1. tetragonal SnMg<sub>7</sub> (#139), indium at the tin position (In<sub>Sn</sub>), substitution level 1/9: TPSS (remark: doubtful: it includes the strain energy of another functional's geometry) substitution energy 0.27 eV
2. rhombohedral ordered AlP<sub>0.5</sub>As<sub>0.5</sub> (#146), carbon at the phosphorus position (C<sub>P</sub>) (site 1 of 2), substitution level 1/8: r²SCAN substitution energy 2.50 eV
3. trigonal AuSb<sub>4</sub>Te<sub>7</sub> (#164), bismuth at the antimony position (Bi<sub>Sb</sub>) (site 2 of 2), substitution level 1/12: DFT-LDA (remark: doubtful: it includes the strain energy of another functional's geometry) substitution energy -0.20 eV
4. Ti3NbRu3Co (Amm2), Mn substituting for Co, 1 in 4: r²SCAN (remark: doubtful) substitution energy 0.21 eV
5. SnAsTe<sub>3</sub>, lead at the arsenic position (Pb<sub>As</sub>) in a sheet, substitution level 1/7: r²SCAN (remark: doubtful: the cells may differ in a second way, such as a distortion that only some of them made, so their differences needn't come from the stated change) substitution energy -0.87 eV
6. BaSr2Cu (R3m), Sc substituting for Sr (site 1 of 2), 1 in 14: WC (remark: doubtful: it includes the strain energy of another functional's geometry) substitution energy 0.19 eV
7. EuFe2Si2 (I4/mmm), Hf substituting for Eu, 1 in 5: HSE (remark: doubtful: it includes the strain energy of another functional's geometry) substitution energy 1.49 eV
8. trigonal Fe<sub>2</sub>ZrBa<sub>3</sub>O<sub>9</sub> (#164), potassium at the barium position (K<sub>Ba</sub>) (site 2 of 2), substitution level 1/9: HSE (remark: doubtful: the cell isn't fully relaxed) substitution energy 3.97 eV
9. fluorite-type In<sub>2</sub>Pt, gallium at the indium position (Ga<sub>In</sub>), substitution level 1/16: PET-OMAD-S (machine-learned potential) substitution energy 0.04 eV
10. monoclinic PtLi<sub>2</sub>O<sub>3</sub> (#12), magnesium at the lithium position (Mg<sub>Li</sub>) (site 1 of 3), substitution level 1/12: r²SCAN substitution energy -0.03 eV
11. orthorhombic ordered Zr<sub>0.5</sub>Ti<sub>0.5</sub>TaN<sub>2</sub> (#25), hafnium at the titanium position (Hf<sub>Ti</sub>), substitution level 1/4: HSE substitution energy -0.07 eV
12. TaNb2MoC2 (P3m1), Si substituting for C (next to 6 Nb), 1 in 8: r²SCAN substitution energy 3.74 eV